DFT results

Q: What does DFT-PBEsol give for InNa2PS4 (space group I-42m, tetragonal)?
A: The average high-frequency dielectric constant is 5.688, the isotropically averaged refractive index n(λ → ∞) is 2.385 and the refractive index difference ne − no is 0.213.

Task: estimate the PET-OMat-S (machine-learned potential) result for GaInN6Sc4 (space group C2/m, monoclinic) (remark: without LO-TO splitting).
Answer: maximum zone-center phonon frequency (no LO-TO splitting) 609 1/cm

Task: estimate the ωB97X result for Bi3S3SbTe3 (space group Pm, monoclinic) (-2.4% [010] uniaxial strain).
Answer: calculated band gap 4.82 eV

Task: estimate the MS0 result for AgHgLiSe3SiTe (space group P1, triclinic).
Answer: E_f -0.46 eV atom⁻¹